Simulation summary

| crystal | space group | system | theory | remark | result |
|---|---|---|---|---|---|
| α-Si3N4 | P31c | O on N's site, on the 6c site with 3 Si neighbours at a mean 1.73 Å | r2SCAN with HSE06 band edges | such peaks were too low in GaN; this method missed its lab check on levels | luminescence peak if a centre of charge -1 captures a hole radiatively 2.54 eV |
| amorphous In-Zn oxide (In:Zn = 1:1) | - | O atom (bonded to 2 In and 1 Zn; 2.50 Å from the defect) at an O vacancy holding one H (charge -1; as H on metal; the missing O was bonded to 4 In; nearest metals In at 1.9 Å, In at 2.1 Å, In at 2.3 Å, In at 2.6 Å and Zn at 3.1 Å) | LAK on r2SCAN geometries | such values missed their lab check; a learned potential made the glass; it may ionize in a larger cell; metals trap two of the electrons, and in HSE06 such forms are almost never as stable as charge +1 | ¹⁷O quadrupolar coupling constant C_Q 4.65 MHz |
| monoclinic HfO2 | P21/c | Si on Hf's site next to Si on Hf's site, charge 0, C1 symmetry | HSE06 at r2SCAN's lattice | - | average distance to 3 neighbouring O atoms from the defect Si whose closest O is nearer 1.657 Å; average distance to 3 neighbouring O atoms from the defect Si whose closest O is further away 1.744 Å |
| cubic Cu | Fm-3m, No. 225 | slip by 1/6[11-2] on the (111) plane, ε<sub>xx</sub> = ε<sub>yy</sub> = −2%, with x and y in the plane | DFT-r2SCAN | not checked against measurements | unstable SFE with out-of-plane relaxation only 171 mJ/m²; normalized displacement at the GSFE curve maximum, with atoms relaxed only normal to the fault plane 0.53; maximum restoring stress, relaxation along the plane normal only 3.54 GPa; GSFE at full slip (normal relaxation only) 45.2 mJ/m² |
| the reaction Ru(acac)2(CO)2* → Ru(CH3C(O)CHC(CH2)O)(acac)(CO)2* + H* on Ru(0001) precovered with 1.3 acac per nm² | - | 1.59 nm² cell, acac: acetylacetonate | RPBE//rev-vdW-DF2 | the barrier may be too high, as the path starts above the reactants' lowest state; the reactant is unbound in this method, so this means little | activation energy from the adsorbed reactant 0.19 eV |
| the gas-phase dissociation Hf(NHMe)(OMe)3 → Hf(OMe)3 + NHMe | - | - | B2GP-PLYP-D3(BJ)//ωB97X-D3(BJ) | not checked against measurements | bond dissociation energy D_0 4.19 eV |
| a single Cu adatom on bare θ-TaN(0001), ending in Ta | - | unreacted with the surface | r2SCAN+rVV10 | this method missed its lab check; the program warned about an electronic state; the slab's magnetism may be an artefact | E<sub>b</sub> = E<sub>slab</sub> + E<sub>atom</sub> − E<sub>slab</sub>+atom 4.17 eV |
| the gas-phase dissociation SO2(OH) → SO2 + OH | - | - | r2SCAN-D4//ωB97X-D3(BJ) | not checked against measurements | bond dissociation energy D_0 1.41 eV |
| Rh(cod)Cp adsorbed on Rh(111) precovered with 5.1 H per nm² | - | 1.57 nm² cell, cod: 1,5-cyclooctadiene | r2SCAN+rVV10//rev-vdW-DF2 | the same calculation in rev-vdW-DF2 missed its lab check on clean surfaces; the slab's lower magnetic state isn't used | formation energy (against Rh(cod)Cp(g)) -1.90 eV; E<sub>ads</sub> − E<sub>ads</sub>(clean surface), positive if weaker 0.03 eV |
| reaction Ti(CH3)2Cp2(g) + 4 SiH3Cl(g) → TiSi2(s) + 2 SiCl2(g) + 6 C2H4(g) + 2 H2(g) | - | - | CCSD(T) with measured sublimation enthalpies and rev-vdW-DF2's formation energy of the solid | - | ΔH_298K for the reaction 3.44 eV |
| SiO2 on Si(001) under 1.5% biaxial tension | - | Si atom (bonded to 1 H at 1.68 Å and 4 Si at 2.35 to 2.51 Å; bonded to the added H; 7.8 Å into the Si from the interface) at interstitial H (charge -1; 8.8 Å into the Si from the interface) in a stack | r2SCAN ΔSCF on HSE06 geometries | atoms' shifts narrowly missed their lab check; one small model of the interface; the frozen core made Si's shifts 12% too large in test molecules | Si 2p core-level shift relative to the mean binding energy inside defect-free Si -0.48 eV |
| otherwise H-covered Si(110) | - | band of the antisymmetric deformation of CH3 bonded to Si (2 modes per cell) at the reacting site after the step SiH3CH3(g) → SiH2CH3* + H* (at two bonded surface atoms (bare Si and bare Si)), 1.3 nm² cell | DFT-PBEsol | not checked against measurements; the product may have lower forms | absolute IR intensity A per cell (E-field perpendicular to the surface) 0.5 km/mol |